r2SCAN+SOC predicts that a phosphorus substitutional on carbon (PC) (site 2 of 2) in monoclinic Ga2Hf5C3 (space group No. 12) (1-in-9 replacement) (remark: doubtful: it includes the strain energy of another functional's geometry) has a substitution energy of 0.73 eV.
r2SCAN+rVV10 gives a copper substitutional on iridium (CuIr) in cubic AlCoIrTi (space group No. 216) (1-in-8 replacement) (remark: doubtful: it includes the strain energy of another functional's geometry) a substitution energy of 2.19 eV.
DFT (PBEsol) predicts that a zinc substitutional on aluminum (ZnAl) in monoclinic Al2Pt7CaSr2 (space group No. 12) (1-in-6 replacement) has a substitution energy of 1.05 eV.
MACE-MPA-0 (machine-learned potential) predicts that a rubidium substitutional on sodium (RbNa) (site 1 of 2) in rhombohedral Na2KSbCl6 (space group No. 146) (1-in-8 replacement) has a substitution energy of -0.11 eV.